the gas-phase dissociation Mo(NtBu)2Me2 → Mo(NtBu)Me2 + NtBu by r2SCAN-D4//ωB97X-D3(BJ) (remark: not checked against measurements; the double hybrid and the other functionals disagree) -> BDE at 0 K 5.08 eV
gas-phase dissociation InMe2Ph → InMePh + CH3 by B2GP-PLYP-D3(BJ)//ωB97X-D3(BJ) (remark: not checked against measurements) -> BDE at 0 K 2.67 eV
cleavage of the Rh(NH2)–NH2 bond in gas-phase Rh(NH2)2 by ωB97M-V//ωB97X-D3(BJ) (remark: not checked against measurements) -> BDE at 0 K 2.76 eV
cleavage of the BCl–AsH3 bond in gas-phase BCl(AsH3) by CCSD(T)//ωB97X-D3(BJ) (remark: not checked against measurements; the neutral has a lower form) -> BDE at 0 K 0.00 eV
gas-phase dissociation ZrEtCl → ZrCl + C2H5 by B2GP-PLYP-D3(BJ)//ωB97X-D3(BJ) (remark: not checked against measurements; a ground state's spin is unsure) -> BDE at 0 K 3.01 eV
splitting of a free GeFI molecule into neutral GeI and F fragments by ωB97M-V//ωB97X-D3(BJ) (remark: not checked against measurements) -> BDE at 0 K 5.27 eV
gas-phase fragmentation of Sb(NH2) into atomic antimony and NH2 by PBE0-D3(BJ)//ωB97X-D3(BJ) (remark: not checked against measurements; a ground state's spin is unsure) -> BDE at 0 K 2.35 eV
gas-phase dissociation ZnMe(GeH3) → ZnMe + GeH3 by r2SCAN-D4//ωB97X-D3(BJ) (remark: not checked against measurements) -> BDE at 0 K 2.80 eV
gas-phase dissociation Mo(EtCp)2H2 → Mo(EtCp)H2 + EtCp by PBE0-D3(BJ)//ωB97X-D3(BJ) (remark: not checked against measurements) -> BDE at 0 K 4.85 eV
gas-phase dissociation PdCp → Pd + Cp by CCSD(T)//ωB97X-D3(BJ) (remark: not checked against measurements; a structure keeps a stray imaginary mode) -> BDE at 0 K 1.99 eV
cleavage of the InCl2–OH bond in gas-phase InCl2(OH) by B2GP-PLYP-D3(BJ)//ωB97X-D3(BJ) (remark: not checked against measurements) -> BDE at 0 K 3.43 eV
the gas-phase dissociation TiEtCl → TiCl + C2H5 by r2SCAN-D4//ωB97X-D3(BJ) (remark: not checked against measurements) -> BDE at 0 K 2.42 eV
gas-phase dissociation AlCl2(NEt2) → AlCl(NEt2) + Cl by B2GP-PLYP-D3(BJ)//ωB97X-D3(BJ) (remark: not checked against measurements) -> BDE at 0 K 5.06 eV
the gas-phase dissociation IrS → Ir + S by B2GP-PLYP-D3(BJ)//ωB97X-D3(BJ) (remark: not checked against measurements; includes a large, rough spin-orbit shift) -> BDE at 0 K 4.34 eV
gas-phase dissociation AlCl3(SMe2) → AlCl3 + Me2S by CCSD(T)//ωB97X-D3(BJ) (remark: not checked against measurements) -> BDE at 0 K 1.24 eV
splitting of a free IrO2I2 molecule into neutral IrO2I and I fragments by ωB97M-V//ωB97X-D3(BJ) (remark: not checked against measurements) -> BDE at 0 K 0.42 eV
cleavage of the W(CO)4–NH3 bond in gas-phase W(CO)4(NH3) by B2GP-PLYP-D3(BJ)//ωB97X-D3(BJ) (remark: not checked against measurements) -> BDE at 0 K 1.62 eV
splitting of a free SiBrI molecule into neutral SiBr and I fragments by ωB97M-V//ωB97X-D3(BJ) (remark: not checked against measurements) -> BDE at 0 K 2.88 eV
the gas-phase dissociation 4-FC6H4NH2 → C6H4F (SMILES Fc1cc[c]cc1) + NH2, parent molecule: 4-fluoroaniline by B2GP-PLYP-D3(BJ)//ωB97X-D3(BJ) (remark: not checked against measurements) -> BDE at 0 K 4.41 eV
the gas-phase dissociation BH(NEtMe) → BH + NEtMe by ωB97M-V//ωB97X-D3(BJ) (remark: not checked against measurements) -> BDE at 0 K 4.53 eV
gas-phase dissociation ScCl2(NHMe) → ScCl2 + NHMe by r2SCAN-D4//ωB97X-D3(BJ) (remark: not checked against measurements) -> BDE at 0 K 4.04 eV
gas-phase dissociation SiHMe(OEt) → SiHMe + OEt by PBE0-D3(BJ)//ωB97X-D3(BJ) (remark: not checked against measurements; a structure keeps a stray imaginary mode) -> BDE at 0 K 3.74 eV
gas-phase dissociation InMe3(py) → InMe2(py) + CH3, py: pyridine by ωB97M-V//ωB97X-D3(BJ) (remark: not checked against measurements) -> BDE at 0 K 2.86 eV
splitting of a free MoSF2 molecule into neutral MoSF and F fragments by PBE0-D3(BJ)//ωB97X-D3(BJ) (remark: not checked against measurements) -> BDE at 0 K 5.21 eV
the gas-phase dissociation GeF(OH)3 → Ge(OH)3 + F by CCSD(T)//ωB97X-D3(BJ) (remark: not checked against measurements) -> BDE at 0 K 5.61 eV
the gas-phase dissociation SiH3(OiPr) → SiH3 + OiPr by B2GP-PLYP-D3(BJ)//ωB97X-D3(BJ) (remark: not checked against measurements) -> BDE at 0 K 4.77 eV
splitting of a free W(CF3)Cl5 molecule into neutral W(CF3)Cl4 and Cl fragments by r2SCAN-D4//ωB97X-D3(BJ) (remark: not checked against measurements) -> BDE at 0 K 2.48 eV
gas-phase dissociation Ta(NtBu)(OH) → Ta(OH) + NtBu by B2GP-PLYP-D3(BJ)//ωB97X-D3(BJ) (remark: not checked against measurements; spin-contaminated) -> BDE at 0 K 6.42 eV
gas-phase dissociation SiCl2(OSiMe3) → SiCl(OSiMe3) + Cl by B2GP-PLYP-D3(BJ)//ωB97X-D3(BJ) (remark: not checked against measurements) -> BDE at 0 K 2.79 eV
the gas-phase dissociation CBr2 → CBr + Br by ωB97M-V//ωB97X-D3(BJ) (remark: not checked against measurements) -> BDE at 0 K 2.63 eV
gas-phase dissociation Me2SO → CH3SO + CH3, parent molecule: dimethyl sulfoxide by B2GP-PLYP-D3(BJ)//ωB97X-D3(BJ) (remark: not checked against measurements) -> BDE at 0 K 2.16 eV
gas-phase dissociation NiF(acac) → Ni(acac) + F, acac: acetylacetonato by B2GP-PLYP-D3(BJ)//ωB97X-D3(BJ) (remark: not checked against measurements) -> BDE at 0 K 4.18 eV